Simulation summary

PBEsol+DMFT gives orthorhombic CrFeIr₂ in No. 25 a largest screened d-shell local moment in the paramagnetic phase of 0.466 Bohr magnetons and a highest instantaneous on-site magnetic moment of the d electrons of 2.027 Bohr magnetons.
DFT-PBEsol predicts that hexagonal Pt₃Pd(0001) in No. 194 (4.6-Å-thick slab) has a specific surface energy of 1.63 J m⁻².
HSE12s gives trigonal RbLiPdF₆(112̄0) in No. 149 (7.9-Å-thick slab) a calculated lowest direct band-gap energy E_dir of 1.009 eV.
MACE-MPA-0 (machine-learned potential) predicts that orthorhombic beryllium silicon nitride(100) (5.0-Å-thick slab) has a specific surface energy of 2.09 J m⁻².
DFT (LDA) gives monoclinic Ag₄Cd₂Ge₂SeSTe₆ in No. 6 (remark: doubtful: it includes the strain energy of another functional's geometry) a formation energy from the elements of -0.10 eV atom⁻¹.
DFT (LDA) gives tetragonal Sc₅Al₃(110) in No. 123 (4.4-Å-thick slab) a work function φ of 2.93 eV.
r²SCAN+D3(BJ)-ATM gives a neutral vacancy on the zinc sublattice in monoclinic Mg₂CdZn₂O₅ in No. 5 (30-atom supercell) a calculated widest DOS gap near the Fermi level EF of 1.857 eV and a calculated energy of the lowest unoccupied state relative to the highest occupied state of 0.000 eV.
DFT-PBEsol gives cadmium incorporated on the bismuth sublattice in monoclinic Sr₂Bi₂O₅ in No. 14 (1 out of 8) a substitution energy E_sub of 2.16 eV.
DFT-PBEsol gives a neutral vacancy on the oxygen sublattice in monoclinic Fe₃H₄O₂F₈ in No. 12 (34-atom cell, μi = μi(pure element)) (remark: not the ground state) a formation energy of 3.67 eV.
HSE12s predicts that orthorhombic Ru₅PdGa₆(001) in No. 71 (19.1-Å-thick slab) (remark: doubtful: it includes the strain energy of another functional's geometry) has a specific surface energy of 2.14 J m⁻².
DFT-HSE06 gives a (112̄0)-oriented film of Zr₃O (slab thickness of about 11 Å) a calculated electronic band gap of 0.00 eV.
DFT-PBEsol predicts that tungsten incorporated on the plutonium sublattice in cubic Laves phase PuIr₂ (1 out of 8) has a density of states within about 0.4 eV of the Fermi energy of 2.058 states/eV per atom, a spin polarization near the Fermi level of 61.31 %, a net spin magnetisation per cell of 32.47 Bohr magnetons and a maximum local spin moment of 4.693 Bohr magnetons.
r²SCAN+SOC gives the (10-10) surface of Sc3Pd2Cu in P-3m1 (4.0 Å film) a work function φ of 3.13 eV.
DFT-r2SCAN predicts that tetragonal Ga₂PBi in No. 122 has a length of lattice vector a of 5.903 Å, a lattice parameter c of 11.63 Å, a ρ of 6.220 g/cc, an average nearest-neighbor distance of 2.472 Å and a closest atom–atom distance of 2.391 Å.
DFT-r2SCAN predicts that the neutral indium self-interstitial in tetragonal LaAu₃In₄ in No. 123 (32-atom supercell) has a largest host-atom relaxation distance of 2.684 Å.
DFT-PBEsol predicts that a neutral vacancy on the copper sublattice in trigonal NaCuClI in No. 156 (36-atom supercell) has a calculated widest DOS gap near the Fermi level EF of 1.848 eV and a calculated energy of the lowest unoccupied state relative to the highest occupied state of 0.000 eV.
DFT-r2SCAN predicts that orthorhombic Ta₂WMo₂(010) in No. 42 (6.8-Å-thick slab) has an average nearest-neighbor distance of 2.725 Å, a slab thickness d between the centres of the outermost atoms of 4.681 Å and a closest atom–atom distance of 2.691 Å.
DFT-r2SCAN gives triclinic Pt₆Al₇InSi in No. 1 a formation energy from the elements of -0.94 eV atom⁻¹.
DFT-r2SCAN predicts that a neutral lanthanum-on-aluminum antisite defect in tetragonal La₂AlSi₂ in No. 127 (30-atom cell, μi = μi(pure element)) has a formation energy of 0.62 eV.
DFT-r2SCAN predicts that the (101) surface of Sr2Sb2Te in I4/mmm (12.5 Å film) has an average nearest-neighbor distance of 3.157 Å, a slab thickness d between the centres of the outermost atoms of 11.07 Å and a closest atom–atom distance of 2.918 Å.
DFT-PBEsol gives tellurium incorporated on the sulfur sublattice in monoclinic AgCNS (1 out of 8) a length of lattice vector a of 8.998 Å, a b-axis length of 8.088 Å, a lattice parameter c of 7.936 Å, an average distance from the impurity site to its closest neighbour of 2.027 Å and a change in average atomic volume of 3.316 %.
r²SCAN+rVV10 gives selenium incorporated on the germanium sublattice in orthorhombic copper germanate (doped with 25% selenium) (remark: not the ground state) a b-axis length of 2.988 Å, a lattice parameter c of 4.881 Å, a ⟨dNN⟩ (dopant site, 4-fold coordination) of 1.940 Å and a change in average atomic volume of 1.941 %.
DFT-PBEsol gives the (100) surface of Cd5Se2Te3 in Imm2 (9.0 Å film) a VBM depth below vacuum of 5.44 eV.
DFT-PBEsol gives a (001)-oriented film of CeSbTe (thickness ≈ 9 Å, S substituted for the outermost Te) a work function φ of 4.10 eV.